Calculated properties

With DFT (PBEsol), we obtain for Sc2InTi2N3 [P3m1] a resistivity of a square wire of width 8 nm at 300 K of 60.0 uOhm cm. With DFT (PBEsol), we obtain for Ba₂Au₃Zn [P-6m2] a resistivity of a square wire of width 8 nm at 300 K of 55.2 uOhm cm. Calculations on L12 YAl₃ with DFT (PBEsol) yield a resistivity of a square wire of width 8 nm at 300 K of 29.0 uOhm cm. With DFT (PBEsol), we obtain for Pd₅InSe [P4/mmm] a resistivity of a square wire of width 8 nm at 300 K of 38.0 uOhm cm. With DFT (PBEsol), we obtain for LiPtH₂ [R-3m] a resistivity of a square wire of width 8 nm at 300 K of 8.6 uOhm cm. Calculations on inverse perovskite Sc₃InN with DFT (PBEsol) yield a resistivity of a square wire of width 8 nm at 300 K of 44.5 uOhm cm. With DFT (PBEsol), we obtain for PaRhGa₂ [Cmcm] a resistivity of a square wire of width 8 nm at 300 K of 51.6 uOhm cm. Calculations on RhCuBe₂ [Fm-3m] with DFT (PBEsol) yield a resistivity of a square wire of width 8 nm at 300 K of 19.3 uOhm cm. With DFT (PBEsol), we obtain for LiAu₂ [I4/mmm] a resistivity of a square wire of width 8 nm at 300 K of 10.9 uOhm cm. Calculations on MoTc₂Si [Fm-3m] with DFT (PBEsol) yield a resistivity of a square wire of width 8 nm at 300 K of 43.6 uOhm cm. Calculations on CaIrH3 [Pm-3m] with DFT (PBEsol) yield a resistivity of a square wire of width 8 nm at 300 K of 4.4 uOhm cm. With DFT (PBEsol), we obtain for LaPd₂Al₃ [P6/mmm] a resistivity of a square wire of width 8 nm at 300 K of 26.9 uOhm cm. Calculations on Ba₃Ir₄Ge₄ [I-43m] with DFT (PBEsol) yield a resistivity of a square wire of width 8 nm at 300 K of 97.2 uOhm cm. Calculations on Ta₃Se₂ [I4/mmm] with DFT (PBEsol) yield a resistivity of a square wire of width 8 nm at 300 K of 29.4 uOhm cm. With DFT (PBEsol), we obtain for Hf₂AuC [P6₃/mmc] a resistivity of a square wire of width 8 nm at 300 K of 38.8 uOhm cm. Calculations on LiNi₂Be [Fm-3m] with DFT (PBEsol) yield a resistivity of a square wire of width 8 nm at 300 K of 20.3 uOhm cm.